Computed values

formula & space group & system & method & result \\
\hline
hcp Cu & - & under biaxial strain of -0.8% in the (0001) plane & GGA-PBEsol & density of electronic states g(E) within roughly 0.2 eV on either side of the Fermi level 0.322 states/eV per atom; average electron speed at the Fermi level 10.05 10⁵ m/s; strain-induced change in total energy 1.790 meV/atom; average in-plane stress (tensile positive) -2.667 GPa \\
BaCaPd2Si2 & Pmm2 & - & GGA-PBEsol & density of electronic states g(E) within roughly 0.2 eV on either side of the Fermi level 0.779 states/eV per atom \\